the Boltzmann equation for a metal (on r2SCAN's electron-phonon coupling, with PBEsol's spin-orbit correction) predicts that RhIr3O8 (space group Cmmm) (spin-orbit: if heavy) has an electron-phonon resistivity ρe-ph at room temperature of 21.22 micro-ohm cm, a phonon-limited resistivity at room temperature along the most conductive direction (r2SCAN, with any spin-orbit correction) of 17.35 micro-ohm cm, a ρ_max/ρ_min over directions (r2SCAN, SOC-corrected where applicable) of 1.39, an electron mean free path λ at room temperature (r2SCAN, with any SOC correction) of 9.8 nm, a τ_Drude (300 K, r2SCAN, SOC-corrected where applicable) of 33.7 fs and a 300 K resistivity of 8-nm-wide square nanowires from r2SCAN, corrected for spin-orbit interaction where applicable of 35.4 micro-ohm cm.

the Boltzmann equation for a metal (on r2SCAN's electron-phonon coupling, with PBEsol's spin-orbit correction) predicts that LiAu7 (space group Fm-3m) (spin-orbit: if heavy) has an electron-phonon resistivity ρe-ph at room temperature of 7.19 micro-ohm cm, a phonon-limited resistivity at room temperature along the most conductive direction (r2SCAN, with any spin-orbit correction) of 7.19 micro-ohm cm, a ρ_max/ρ_min over directions (r2SCAN, SOC-corrected where applicable) of 1.00, an electron mean free path λ at room temperature (r2SCAN, with any SOC correction) of 15.8 nm and a τ_Drude (300 K, r2SCAN, SOC-corrected where applicable) of 13.7 fs.

phonons alone in PBEsol, with the spins held in order, at 300 K gives Mn2Fe3Al3 (space group C2/m) an electron-phonon resistivity ρe-ph at room temperature of 58.42 micro-ohm cm and a phonon-limited electron mean free path at room temperature of 3.5 nm.

phonons alone in r2SCAN, at 300 K predicts that Rh2Si (space group Fm-3m) (spin-orbit: if heavy) has an electron-phonon resistivity ρe-ph at room temperature of 6.58 micro-ohm cm and an electron mean free path λ at room temperature (r2SCAN, with any SOC correction) of 10.2 nm.

the Boltzmann equation for a metal (on r2SCAN's electron-phonon coupling, with PBEsol's spin-orbit correction) gives AlB2-type HfB2 (spin-orbit: if heavy) an electron-phonon resistivity ρe-ph at room temperature of 5.52 micro-ohm cm, a phonon-limited resistivity at room temperature along the most conductive direction (r2SCAN, with any spin-orbit correction) of 5.22 micro-ohm cm, a ρ_max/ρ_min over directions (r2SCAN, SOC-corrected where applicable) of 1.19, an electron mean free path λ at room temperature (r2SCAN, with any SOC correction) of 43.4 nm, a τ_Drude (300 K, r2SCAN, SOC-corrected where applicable) of 41.4 fs and a 300 K resistivity of 8-nm-wide square nanowires from r2SCAN, corrected for spin-orbit interaction where applicable of 28.2 micro-ohm cm. When HfB2 (P6/mmm) is measured, the resistivity is 10 μΩ cm.

the Boltzmann equation for a metal (on r2SCAN's electron-phonon coupling, with PBEsol's spin-orbit correction) predicts that Ta3Ru2 (space group R-3m) (spin-orbit: if heavy) has an electron-phonon resistivity ρe-ph at room temperature of 128.01 micro-ohm cm, a phonon-limited resistivity at room temperature along the most conductive direction (r2SCAN, with any spin-orbit correction) of 109.86 micro-ohm cm, a ρ_max/ρ_min over directions (r2SCAN, SOC-corrected where applicable) of 1.74, an electron mean free path at room temperature of 2.9 nm, a τ_Drude (300 K, r2SCAN, SOC-corrected where applicable) of 4.8 fs and a 300 K resistivity of 8-nm-wide square nanowires from r2SCAN, corrected for spin-orbit interaction where applicable of 136.6 micro-ohm cm.

phonons alone in r2SCAN, at 300 K gives ZnAl4 (space group I4/m) (spin-orbit: if heavy) an electron-phonon resistivity ρe-ph at room temperature of 3.06 micro-ohm cm and an electron mean free path λ at room temperature (r2SCAN, with any SOC correction) of 19.8 nm.

phonons alone in r2SCAN, at 300 K predicts that La3AlO (space group Pm-3m) (spin-orbit: if heavy) has an electron-phonon resistivity ρe-ph at room temperature of 23.59 micro-ohm cm and an electron mean free path at room temperature of 8.2 nm.

phonons alone in r2SCAN, at 300 K predicts that Sc6C2O2N (space group C2/m) (spin-orbit: if heavy) has an electron-phonon resistivity ρe-ph at room temperature of 23.58 micro-ohm cm and an electron mean free path λ at room temperature (r2SCAN, with any SOC correction) of 12.0 nm.

phonons alone in r2SCAN, at 300 K predicts that MoGaAl4 (space group P6322) (spin-orbit: if heavy) has an electron-phonon resistivity ρe-ph at room temperature of 10.90 micro-ohm cm and an electron mean free path λ at room temperature (r2SCAN, with any SOC correction) of 25.2 nm.

phonons alone in r2SCAN, at 300 K predicts that MgTiB4 (space group Pmmm) (spin-orbit: if heavy) has an electron-phonon resistivity ρe-ph at room temperature of 13.35 micro-ohm cm and an electron mean free path λ at room temperature (r2SCAN, with any SOC correction) of 10.1 nm.

phonons alone in PBEsol, with the spins held in order, at 300 K gives MnCo5Ge2 (space group P4/mmm) an electron-phonon resistivity ρe-ph at room temperature of 10.76 micro-ohm cm and a phonon-limited electron mean free path at room temperature of 12.5 nm.

phonons alone in PBEsol, with the spins held in order, at 300 K predicts that MnCoNi6 (space group Fm-3m) has an electron-phonon resistivity ρe-ph at room temperature of 3.43 micro-ohm cm and a phonon-limited electron mean free path at room temperature of 45.5 nm.

phonons alone in PBEsol, with the spins held in order, at 300 K predicts that AlCr2Te4 (space group Fd-3m) has an electron-phonon resistivity ρe-ph at room temperature of 66.93 micro-ohm cm.

phonons alone in r2SCAN, at 300 K gives MgBeBN (space group P-3m1) (spin-orbit: if heavy) an electron-phonon resistivity ρe-ph at room temperature of 45.27 micro-ohm cm and an electron mean free path λ at room temperature (r2SCAN, with any SOC correction) of 10.3 nm.

phonons alone in PBEsol, with the spins held in order, at 300 K gives ZrMnCo4Ga2 (space group R-3m) an electron-phonon resistivity ρe-ph at room temperature of 35.51 micro-ohm cm.